1. trigonal CaZrSeO6 (P312, No. 149): HSE06 (remark: doubtful) directional harmonic mean hole mass ⟨1/mh*⟩⁻¹ 5.565 mₑ
2. Y2SnTe4 (Cm), at 0.5 GPa: r2SCAN directional harmonic mean hole mass ⟨1/mh*⟩⁻¹ 0.824 mₑ
3. Ca3SiO5 (I4/mcm): PBEsol (remark: doubtful) directional harmonic mean hole mass ⟨1/mh*⟩⁻¹ 1.232 mₑ
4. rhombohedral Y6WO12 (R-3, No. 148), +2% uniaxial strain along [0001]: TASK directional harmonic mean hole mass ⟨1/mh*⟩⁻¹ 2.234 mₑ
5. Cs2NaYbCl6 (Fm-3m): mBEEF (remark: doubtful) directional harmonic mean hole mass ⟨1/mh*⟩⁻¹ 2.072 mₑ
6. MgSnCl6 (P312): r2SCAN directional harmonic mean hole mass ⟨1/mh*⟩⁻¹ 1.132 mₑ, VRH shear modulus G 21.16 GPa, aggregate Young's modulus Y (VRH) 53.37 GPa, C11 62.80 GPa, C12 22.86 GPa
7. monoclinic BiAlPAs (Cm, No. 8): r2SCAN (remark: doubtful: the gap is so narrow that the bands may be inverted) directional harmonic mean hole mass ⟨1/mh*⟩⁻¹ 0.587 mₑ
8. Pb3Zn3SeTe5 (Cm): PBEsol (remark: doubtful: the gap is so narrow that the bands may be inverted) directional harmonic mean hole mass ⟨1/mh*⟩⁻¹ 0.327 mₑ
9. monoclinic W2S3Se (Cm, No. 8): r²SCAN+rVV10 directional harmonic mean hole mass ⟨1/mh*⟩⁻¹ 0.689 mₑ
10. triclinic C7H5Br2NO2 (P-1, No. 2): r²SCAN+D3(BJ) directional harmonic mean hole mass ⟨1/mh*⟩⁻¹ 2.791 mₑ
11. Y2S3 (Fddd), +2% biaxial strain in the (001) plane: r2SCAN directional harmonic mean hole mass ⟨1/mh*⟩⁻¹ 0.617 mₑ, strain-induced change in total energy 6.395 meV/atom, average in-plane stress (σxx + σyy)/2 (tensile > 0) 1.982 GPa
12. wurtzite MgTe, +5.4% shear strain between [1-100] and [11-20]: TASK directional harmonic mean hole mass ⟨1/mh*⟩⁻¹ 0.679 mₑ
13. tetragonal CaZnSe2 (I-42d, No. 122): WC directional harmonic mean hole mass ⟨1/mh*⟩⁻¹ 0.447 mₑ
14. monoclinic C2H4N4 (P2_1/c, No. 14), at 1.5 GPa: r²SCAN+D3(BJ) (remark: doubtful) directional harmonic mean hole mass ⟨1/mh*⟩⁻¹ 7.396 mₑ
15. monoclinic C7H6P2 (P2_1, No. 4): HSE06+D3 (remark: doubtful) directional harmonic mean hole mass ⟨1/mh*⟩⁻¹ 3.364 mₑ
16. monoclinic C7H8S (P2_1, No. 4): r²SCAN+D4 directional harmonic mean hole mass ⟨1/mh*⟩⁻¹ 5.220 mₑ
17. triclinic C8H21NO4Se (P-1, No. 2): rVV10 (remark: doubtful) directional harmonic mean hole mass ⟨1/mh*⟩⁻¹ 3.636 mₑ
18. tetragonal MgTl2HfTe4 (P4/nbm, No. 125): PBEsol (remark: doubtful) directional harmonic mean hole mass ⟨1/mh*⟩⁻¹ 0.546 mₑ
19. zircon GdVO4, +0.5% uniaxial strain along [110]: r2SCAN (remark: doubtful) directional harmonic mean hole mass ⟨1/mh*⟩⁻¹ 7.380 mₑ
20. rhombohedral Cd2Sn2S3Se (R-3m, No. 166): r2SCAN (remark: doubtful: the gap is so narrow that the bands may be inverted) directional harmonic mean hole mass ⟨1/mh*⟩⁻¹ 0.401 mₑ
21. rhombohedral MgCN2 (R-3m, No. 166): PBEsol directional harmonic mean hole mass ⟨1/mh*⟩⁻¹ 1.171 mₑ
22. triclinic C10H22MgN4O16P4 (P-1, No. 2): r²SCAN+D3(BJ) directional harmonic mean hole mass ⟨1/mh*⟩⁻¹ 4.186 mₑ
23. hexagonal WMoS2Se2 (P-6m2, No. 187): GFN1-xTB (tight binding) (remark: doubtful: it relaxed to a cell whose proportions differ from the given one's by over 8%) directional harmonic mean hole mass ⟨1/mh*⟩⁻¹ 1.084 mₑ, VRH shear modulus G 33.11 GPa, aggregate Young's modulus Y (VRH) 82.76 GPa, C11 165.8 GPa, C12 30.60 GPa
24. rhombohedral Ga3Al5PAs7 (R3m, No. 160): PBEsol+D3 directional harmonic mean hole mass ⟨1/mh*⟩⁻¹ 0.217 mₑ
25. SrSb4O6Br2 (I4/mmm): r2SCAN directional harmonic mean hole mass ⟨1/mh*⟩⁻¹ 1.080 mₑ
26. monoclinic Ag2PbSiSe2Te2 (C2, No. 5): r2SCAN directional harmonic mean hole mass ⟨1/mh*⟩⁻¹ 0.506 mₑ
27. orthorhombic MgV2O5 (Cmcm, No. 63), -1.2% uniaxial strain along [001]: PBEsol directional harmonic mean hole mass ⟨1/mh*⟩⁻¹ 3.781 mₑ, highest spin moment of any atom 0.983 μB, strain-induced change in total energy 0.695 meV/atom, σ (uniaxial, tension positive) -1.320 GPa
28. hexagonal GeHBr3 (P6_3, No. 173): MVS directional harmonic mean hole mass ⟨1/mh*⟩⁻¹ 2.390 mₑ
29. C6Cl2N2S4 (P21/c), +2.4% biaxial strain in the (001) plane, other dimensions held: LDA directional harmonic mean hole mass ⟨1/mh*⟩⁻¹ 3.709 mₑ
30. β-Zn2V2O7 (C2/m), +1.8% shear strain between [010] and [100]: GLLB-SC directional harmonic mean hole mass ⟨1/mh*⟩⁻¹ 2.159 mₑ
31. trigonal InAl3B2N6 (P3m1, No. 156), at 10 GPa: PBEsol directional harmonic mean hole mass ⟨1/mh*⟩⁻¹ 0.986 mₑ
32. monoclinic C18H16S2 (P2_1/c, No. 14), at 4.5 GPa: r²SCAN+rVV10 (remark: doubtful) directional harmonic mean hole mass ⟨1/mh*⟩⁻¹ 2.511 mₑ